Computed values

first transition state (TS1) of aqueous Si–N bond cleavage by H2O, assisted by NH3, in the Si(NH2)3-NH2 cluster model of silicon nitride, 3 further explicit waters, etchant at 1 mol/L, associative path; at this point: Si-O forms and H transfer
functional: ωB97M-V/SMD//B3LYP-D4
Wiberg bond order between the central Si and the leaving N: 0.63
IAO charge on the central Si atom: 1.70 e
leaving N atom charge (IAO): -1.00 e
Si-O WBO (bond being formed): 0.36

second intermediate in the aqueous cleavage of the Si-N bond of Si(NH2)3-NHSi(CH3)3 (a cluster model of SiCN) by acid hydrolysis with H3O⁺, 3 further explicit waters, etchant at 1 mol/L, associative path; at this point: adduct
functional: ωB97M-V/SMD//B3LYP-D4
Wiberg bond order between the central Si and the leaving N: 0.77
IAO charge on the central Si atom: 1.71 e
leaving N atom charge (IAO): -1.17 e
Si-O Wiberg bond order (new bond): 0.50

the first transition state in the aqueous cleavage of the Si-N bond of Si(NH2)3-NH2 (a cluster model of silicon nitride) by water (helped by H2SO4), 3 further explicit waters, etchant at 1 mol/L, its parts already together, associative path; at this point: Si-O forms
functional: ωB97M-V/SMD//B3LYP-D4
Wiberg bond order between the central Si and the leaving N: 0.59
IAO charge on the central Si atom: 1.78 e
leaving N atom charge (IAO): -0.79 e
Si-O WBO (bond being formed): 0.07

the second transition state in the aqueous cleavage of the Si-N bond of Si(NH2)2F-NHSiH3 (a cluster model of silicon nitride) by F⁻, 2 further explicit waters, etchant at 1 mol/L, associative path; at this point: 2 H transfers
functional: ωB97M-V/SMD//B3LYP-D4
Wiberg bond order between the central Si and the leaving N: 0.72
IAO charge on the central Si atom: 1.79 e
leaving N atom charge (IAO): -1.19 e

the third transition state in the aqueous cleavage of the Si-N bond of Si(NH2)3-NHBH2 (a cluster model of SiBN) by water, 3 further explicit waters, in pure water, associative path; at this point: Si-N breaks and H transfer
functional: ωB97M-V/SMD//B3LYP-D4
Wiberg bond order between the central Si and the leaving N: 0.15
IAO charge on the central Si atom: 1.78 e
leaving N atom charge (IAO): -0.95 e

third transition state in the aqueous cleavage of the Si-N bond of Si(NH2)3-NHSiH3 (a cluster model of silicon nitride) by F⁻ with NH4⁺, 3 further explicit waters, etchant at 1 mol/L, its parts already together, associative path; at this point: Si-N breaks
functional: ωB97M-V/SMD//B3LYP-D4
Wiberg bond order between the central Si and the leaving N: 0.17
IAO charge on the central Si atom: 1.82 e
leaving N atom charge (IAO): -1.00 e

the first transition state in the aqueous cleavage of the Si-N bond of SiH(OH)2-NHSiH3 (a cluster model of silicon nitride) by OH⁻, 3 further explicit waters, etchant at 1 mol/L, associative path; at this point: Si-O forms and 2 H transfers
functional: ωB97M-V/SMD//B3LYP-D4
Wiberg bond order between the central Si and the leaving N: 0.74
IAO charge on the central Si atom: 1.59 e
leaving N atom charge (IAO): -1.18 e
Si-O WBO (bond being formed): 0.26

aqueous Si(OH)2-NH in the ring Si(OH)2NH(SiH2NH)2, dash indicates the target bond, before onset of attack
functional: ωB97M-V/SMD//B3LYP-D4
Wiberg bond order between the central Si and the leaving N: 0.77
IAO charge on the central Si atom: 1.85 e
leaving N atom charge (IAO): -1.21 e
highest occupied orbital eigenvalue εH: -9.532 eV
LUMO energy level (E_LUMO, potentially a diffuse state): 0.694 eV

third intermediate in the aqueous cleavage of the Si-N bond of Si(NH2)2F-NHSiH3 (a cluster model of silicon nitride) by HF with HCl, 3 further explicit waters, etchant at 1 mol/L, its parts already together, associative path; at this point: adduct
functional: ωB97M-V/SMD//B3LYP-D4
Wiberg bond order between the central Si and the leaving N: 0.45
IAO charge on the central Si atom: 1.85 e
leaving N atom charge (IAO): -0.93 e
Si-O Wiberg bond order (new bond): 0.43

the third intermediate in the aqueous cleavage of the Si-N bond of Si(NH2)3-NHCH3 (a cluster model of SiCN) by HF with H3O⁺, 3 further explicit waters, etchant at 1 mol/L, its parts already together, associative path; at this point: adduct
functional: ωB97M-V/SMD//B3LYP-D4
Wiberg bond order between the central Si and the leaving N: 0.53
IAO charge on the central Si atom: 1.75 e
leaving N atom charge (IAO): -0.65 e
Si-O Wiberg bond order (new bond): 0.79

the third transition state in the aqueous cleavage of the Si-N bond of Si(NHSiH3)(OH)2-NHSiH3 (a cluster model of silicon nitride) by F⁻, 3 further explicit waters, etchant at 1 mol/L, associative path; at this point: Si-N breaks and H transfer
functional: ωB97M-V/SMD//B3LYP-D4
Wiberg bond order between the central Si and the leaving N: 0.33
IAO charge on the central Si atom: 1.82 e
leaving N atom charge (IAO): -0.94 e

second transition state of the Si-N bond-breaking wet-etch reaction of Si(NH2)2F-NHSiH3 (SiN_x cluster model) with aqueous HF2⁻, 1 further explicit water, etchant at 1 mol/L, associative path; at this point: 2 H transfers
functional: ωB97M-V/SMD//B3LYP-D4
Wiberg bond order between the central Si and the leaving N: 0.72
IAO charge on the central Si atom: 1.84 e
leaving N atom charge (IAO): -1.19 e

seventh transition state in the aqueous cleavage of the Si-N bond of Si(NH2)2F-NHSiH3 (a cluster model of silicon nitride) by acid hydrolysis with H3O⁺, 6 further explicit waters, etchant at 1 mol/L, associative path; at this point: Si-N breaks
functional: ωB97M-V/SMD//B3LYP-D4
Wiberg bond order between the central Si and the leaving N: 0.07
IAO charge on the central Si atom: 1.89 e
leaving N atom charge (IAO): -1.01 e

first intermediate in the aqueous cleavage of the Si-N bond of Si(NHSiH3)2F-NHSiH3 (a cluster model of silicon nitride) by HF with H3PO4, 3 further explicit waters, etchant at 1 mol/L, its parts already together, associative path; at this point: adduct
functional: ωB97M-V/SMD//B3LYP-D4
Wiberg bond order between the central Si and the leaving N: 0.52
IAO charge on the central Si atom: 1.83 e
leaving N atom charge (IAO): -0.94 e

first transition state in the aqueous cleavage of the Si-N bond of Si(NHSiH3)2F-NHSiH3 (a cluster model of silicon nitride) by water, 3 further explicit waters, in pure water, associative path; at this point: Si-O forms
functional: ωB97M-V/SMD//B3LYP-D4
Wiberg bond order between the central Si and the leaving N: 0.79
IAO charge on the central Si atom: 1.83 e
leaving N atom charge (IAO): -1.19 e
Si-O WBO (bond being formed): 0.10

third intermediate in the aqueous cleavage of the Si-N bond of SiF3-N(SiH3)2 (a cluster model of silicon nitride) by NH2OH (by its O), 3 further explicit waters, etchant at 1 mol/L, associative path; at this point: adduct
functional: ωB97M-V/SMD//B3LYP-D4
Wiberg bond order between the central Si and the leaving N: 0.43
IAO charge on the central Si atom: 1.91 e
leaving N atom charge (IAO): -1.08 e

second intermediate in the aqueous cleavage of the Si-N bond of SiH(OH)2-NHSiH3 (a cluster model of silicon nitride) by F⁻, 3 further explicit waters, etchant at 1 mol/L, associative path; at this point: adduct
functional: ωB97M-V/SMD//B3LYP-D4
Wiberg bond order between the central Si and the leaving N: 0.37
IAO charge on the central Si atom: 1.65 e
leaving N atom charge (IAO): -0.96 e
Si-F Wiberg bond order (new bond): 0.49

the first transition state in the aqueous cleavage of the Si-N bond of Si(NHSiH3)3-NH2 (a cluster model of silicon nitride) by water, 3 further explicit waters, in pure water, associative path; at this point: Si-O forms
functional: ωB97M-V/SMD//B3LYP-D4
Wiberg bond order between the central Si and the leaving N: 0.56
IAO charge on the central Si atom: 1.74 e
leaving N atom charge (IAO): -0.78 e
Si-O WBO (bond being formed): 0.14

transition state 1 of the Si(NHSiH3)3-NH2 + H2PO4⁻ reaction in water (Si-N cleavage, silicon nitride cluster model), 3 further explicit waters, etchant at 1 mol/L, associative path; at this point: Si-O forms
functional: ωB97M-V/SMD//B3LYP-D4
Wiberg bond order between the central Si and the leaving N: 0.55
IAO charge on the central Si atom: 1.72 e
leaving N atom charge (IAO): -0.78 e
Si-O WBO (bond being formed): 0.21

the second intermediate in the aqueous cleavage of the Si-N bond of Si(NH2)2F-NHSiH3 (a cluster model of silicon nitride) by water, 4 further explicit waters, in pure water, associative path; at this point: adduct
functional: ωB97M-V/SMD//B3LYP-D4
Wiberg bond order between the central Si and the leaving N: 0.78
IAO charge on the central Si atom: 1.81 e
leaving N atom charge (IAO): -1.18 e
Si-O Wiberg bond order (new bond): 0.42

Si(NH2)2F-NHSiH3 (silicon nitride cluster model) + HF in water at the first intermediate of Si-N cleavage, 1 further explicit water, etchant at 1 mol/L, associative path; at this point: adduct
functional: ωB97M-V/SMD//B3LYP-D4
Wiberg bond order between the central Si and the leaving N: 0.77
IAO charge on the central Si atom: 1.87 e
leaving N atom charge (IAO): -1.19 e

sixth transition state in the aqueous cleavage of the Si-N bond of SiF2-NH in the ring SiF2NH(SiH2NH)2 (a cluster model of silicon nitride) by acid hydrolysis with H3O⁺, 3 further explicit waters, etchant at 1 mol/L, associative path; at this point: 2 H transfers
functional: ωB97M-V/SMD//B3LYP-D4
Wiberg bond order between the central Si and the leaving N: 0.42
IAO charge on the central Si atom: 1.88 e
leaving N atom charge (IAO): -0.94 e

second transition state in the aqueous cleavage of the Si-N bond of Si(NH2)2F-NHSiH3 (a cluster model of silicon nitride) by water, 2 further explicit waters, in pure water, associative path; at this point: 3 H transfers
functional: ωB97M-V/SMD//B3LYP-D4
Wiberg bond order between the central Si and the leaving N: 0.72
IAO charge on the central Si atom: 1.79 e
leaving N atom charge (IAO): -1.19 e

second transition state (TS2) in the mechanism by which H3PO4 cleaves the Si–N bond of Si(CH3)(NH2)2-NHSiH3 (a cluster representing SiCN) in water, 3 further explicit waters, etchant at 1 mol/L, associative path; at this point: 2 H transfers
functional: ωB97M-V/SMD//B3LYP-D4
Wiberg bond order between the central Si and the leaving N: 0.80
IAO charge on the central Si atom: 1.66 e
leaving N atom charge (IAO): -1.16 e

first TS in the aqueous-phase, H3PO4-promoted hydrolysis of the Si-N bond of SiCN modeled as the cluster Si(CH3)(NH2)2-NHSiH3, 3 further explicit waters, etchant at 1 mol/L, associative path; at this point: Si-O forms
functional: ωB97M-V/SMD//B3LYP-D4
Wiberg bond order between the central Si and the leaving N: 0.80
IAO charge on the central Si atom: 1.69 e
leaving N atom charge (IAO): -1.15 e
Si-O WBO (bond being formed): 0.07

second intermediate in the aqueous cleavage of the Si-N bond of SiF3-N(SiH3)2 (a cluster model of silicon nitride) by water (helped by ethylenediamine), 3 further explicit waters, etchant at 1 mol/L, associative path; at this point: adduct
functional: ωB97M-V/SMD//B3LYP-D4
Wiberg bond order between the central Si and the leaving N: 0.72
IAO charge on the central Si atom: 1.93 e
leaving N atom charge (IAO): -1.33 e
Si-O Wiberg bond order (new bond): 0.74

first transition state in the aqueous cleavage of the Si-N bond of Si(OH)3-N(SiH3)2 (a cluster model of silicon nitride) by NH2OH (by its O), 3 further explicit waters, etchant at 1 mol/L, associative path; at this point: Si-O forms
functional: ωB97M-V/SMD//B3LYP-D4
Wiberg bond order between the central Si and the leaving N: 0.72
IAO charge on the central Si atom: 1.84 e
leaving N atom charge (IAO): -1.34 e
Si-O WBO (bond being formed): 0.20

the second transition state in the aqueous cleavage of the Si-N bond of Si(CH3)(NH2)2-NHSiH3 (a cluster model of SiCN) by acid hydrolysis with H3O⁺, 3 further explicit waters, etchant at 1 mol/L, associative path; at this point: H transfer
functional: ωB97M-V/SMD//B3LYP-D4
Wiberg bond order between the central Si and the leaving N: 0.77
IAO charge on the central Si atom: 1.66 e
leaving N atom charge (IAO): -1.17 e

the second transition state in the aqueous cleavage of the Si-N bond of Si(NHSiH3)(OSiH3)(OH)-NHSiH3 (a cluster model of silicon oxynitride) by acid hydrolysis with H3O⁺, 3 further explicit waters, etchant at 1 mol/L, associative path; at this point: H transfer
functional: ωB97M-V/SMD//B3LYP-D4
Wiberg bond order between the central Si and the leaving N: 0.41
IAO charge on the central Si atom: 1.81 e
leaving N atom charge (IAO): -0.93 e

1st intermediate of Si-N cleavage by aq. HF2⁻ (Si(NH2)3-NHSi(CH3)3, cluster model for SiCN), 3 further explicit waters, etchant at 1 mol/L, associative path; at this point: adduct
functional: ωB97M-V/SMD//B3LYP-D4
Wiberg bond order between the central Si and the leaving N: 0.72
IAO charge on the central Si atom: 1.75 e
leaving N atom charge (IAO): -1.16 e
Si-F Wiberg bond order (new bond): 0.47

fourth transition state in the aqueous cleavage of the Si-N bond of SiF3-N(SiH3)2 (a cluster model of silicon nitride) by H2PO4⁻, 3 further explicit waters, etchant at 1 mol/L, associative path; at this point: H transfer
functional: ωB97M-V/SMD//B3LYP-D4
Wiberg bond order between the central Si and the leaving N: 0.51
IAO charge on the central Si atom: 1.91 e
leaving N atom charge (IAO): -1.25 e

intermediate in the aqueous cleavage of the Si-N bond of Si(NH2)3-N(CH3)2 (a cluster model of SiCN) by HF with H3O⁺, 3 further explicit waters, etchant at 1 mol/L, its parts already together, associative path; at this point: adduct
functional: ωB97M-V/SMD//B3LYP-D4
Wiberg bond order between the central Si and the leaving N: 0.43
IAO charge on the central Si atom: 1.78 e
leaving N atom charge (IAO): -0.47 e
Si-F Wiberg bond order (new bond): 0.58